Formula & Space group & System & Functional & Remark & Average distance from the Ge site to its first coordination shell [angstrom] \\
\hline
CdGeN2 & P3m1 & at 3 GPa & DFT-PBE & doubtful & 1.761 \\